DFT results

Formula & Space group & System & Method & Remark & Work function φ [eV] \\
\hline
monoclinic HfTaSe2Te2 & No. 8 & 2D slab, 3 layers thick & rVV10 & doubtful & 4.58 \\
tetragonal BaPd2Sb2 & No. 129 & (100) surface, 7.1 Å slab & HSE12s & - & 3.81 \\
rhombohedral Sc4Pt2AuAg & No. 166 & (11-20) surface, 4.7 Å slab & DFT-r2SCAN & - & 3.53 \\
orthorhombic UBN & No. 63 & (100) surface, 3.5 Å slab & optPBE-vdW & - & 3.40 \\
Y3AlN & Cmcm & (110) surface, 13.6 Å film & DFT-PBEsol & - & 2.78 \\
monoclinic AgCu9 & No. 12 & (100) surface, 8.1 Å slab & DFT-HSE06 & - & 4.18 \\
hexagonal W2Fe3P & No. 194 & (10-10) surface, 12.3 Å slab & DFT-PBEsol & - & 4.73 \\
orthorhombic Y6Rh5Pd & No. 65 & (010) surface, 14.4 Å slab & DFT-PBEsol & - & 3.53 \\
BaZn2InSn & - & thin film exposing the (100) face, film thickness ~9 Å, plane indexed on the ordered lattice, Ga replacing the outermost In atoms & SOGGA & - & 3.46 \\
NbRhPt3 & - & thin film exposing the (001) face, approximately 8 Å in thickness, {110}-oriented in the parent tetragonal frame, titanium in place of the outermost niobium & DFT-PBEsol & - & 5.01 \\
orthorhombic Sc5Bi & No. 65 & (010) surface, 20.9 Å slab & HISS & - & 3.69 \\
cubic Ti2RuRh & No. 225 & (110) surface, 10.8 Å slab & DFT-HSE06 & - & 4.61 \\
monoclinic Hf2Ni3Cu4 & No. 12 & (001) surface, 6.0 Å slab & SG4 & - & 4.70 \\
tetragonal CrTiZrN3 & No. 107 & (110) surface, 6.5 Å slab & r²SCAN+rVV10 & - & 2.93 \\
hexagonal Zr6GeBi2 & No. 189 & (10-10) surface, 13.2 Å slab & DFT-PBEsol & - & 3.80 \\
VCr5 & Cmmm & (100) surface, 12.0 Å film & DFT-HSE06 & - & 4.87 \\
orthorhombic Sr2Au & No. 58 & (001) surface, 11.2 Å slab & DFT-HSE06 & - & 2.70 \\
rhombohedral Zr4CuC2N & No. 166 & (11-20) surface, 8.2 Å slab & DFT-HSE06 & - & 2.96 \\
cubic MgTiIrAl & No. 216 & (110) surface, 8.8 Å slab & r²SCAN+SOC & - & 4.02 \\
Ti2WCu & P4/mmm & (110) surface, 8.9 Å film & DFT-HSE06 & - & 4.51 \\
orthorhombic Rh2B & No. 62 & (010) surface, 5.7 Å slab & DFT-HSE06 & - & 4.91 \\
MoPd3 & R-3m & (11-20) surface, 5.5 Å film & vdW-DF-cx & - & 4.66 \\
CaLa2P & - & (11-20) film, about 8 Å thick (on the ordered crystal's own axes), with Mg for the outermost Ca & DFT-r2SCAN & - & 2.75 \\
tetragonal Sc5IrNi4 & No. 123 & (110) surface, 4.4 Å slab & DFT-HSE06 & - & 3.21 \\
Nb5Cr & Cmmm & (010) surface, 13.4 Å film & HSE12s & - & 4.65 \\
Y6In2C & Fm-3m & (111) surface, 22.4 Å film & r²SCAN+D3(BJ)-ATM+SOC & - & 3.63 \\
ZrTi2Nb6 & C2/m & (010) surface, 4.6 Å film & HSE12s & - & 4.33 \\
FeCo2 & P-3m1 & (10-10) surface, 10.2 Å film & DFT-r2SCAN & - & 4.21 \\
hexagonal BaPdIn & No. 189 & (10-10) surface, 6.7 Å slab & HISS & - & 2.21 \\
tetragonal Zr4NiZn3 & No. 123 & (110) surface, 9.2 Å slab & DFT-PBEsol & - & 4.03 \\
YC & C2/m & (010) surface, 8.7 Å film & DFT-r2SCAN & - & 3.20 \\
monoclinic Mg2Y6C & No. 12 & (001) surface, 22.7 Å slab & DFT-r2SCAN & - & 3.73 \\